Calculated properties

1. B₂Al₂N₃As (space group Pmm2, No. 25): HSE06 energy of formation -0.48 eV/atom
2. InGeI2Br (space group Cm): HSE06 energy of formation -0.53 eV/atom
3. Al₂W₂Nb₃Ti (space group I4mm, No. 107): PET-OMAD-S (machine-learned potential) energy of formation -0.18 eV/atom
4. Ga₃InBAs₅ (space group R3m, No. 160): r²SCAN energy of formation -0.21 eV/atom